DFT results

According to ωB97X-D3(BJ), WOF4 + H2O → W(OH)2F4 (addition, gas phase) has a q(W) (Hirshfeld, product) of 0.93 e.

According to ωB97X-D3(BJ), the gas-phase oxidative-addition pathway from W(CO)5 + CH4 to WH(CH3)(CO)5 has a q(W) (Hirshfeld, product) of 0.07 e.

According to ωB97X-D3(BJ), the gas-phase oxidative-addition pathway from W(CO)5 + H2O to WH(OH)(CO)5 has a q(W) (Hirshfeld, product) of 0.13 e.

At the ωB97X-D3(BJ) level, the insertion channel of the gas-phase SiCl2 + WF6 reaction leading to W(SiCl2F)F5 shows a q(W) (Hirshfeld, product) of 0.83 e and a q(Si) (Hirshfeld, product) of 0.31 e.

According to ωB97X-D3(BJ), the gas-phase oxidative addition WCp2 + SiH4 → WH(SiH3)Cp2 has a q(W) (Hirshfeld, product) of 0.15 e.

At the ωB97X-D3(BJ) level, the gas-phase oxidative addition WCp2 + CH4 → WH(CH3)Cp2 shows a q(W) (Hirshfeld, product) of 0.25 e.

According to ωB97X-D3(BJ), the gas-phase oxidative addition WCp2 + NH3 → WH(NH2)Cp2 has a q(W) (Hirshfeld, product) of 0.31 e.

According to ωB97X-D3(BJ), WOCl4 + N2H4 → W(NH2NH)(OH)Cl4 (addition, gas phase) has a q(W) (Hirshfeld, product) of 0.59 e.

At the ωB97X-D3(BJ) level, the gas-phase oxidative-addition pathway from W(CO)5 + HCl to WHCl(CO)5 shows a q(W) (Hirshfeld, product) of 0.09 e.

At the ωB97X-D3(BJ) level, the gas-phase oxidative-addition pathway from W(CO)5 + NH3 to WH(NH2)(CO)5 shows a q(W) (Hirshfeld, product) of 0.12 e.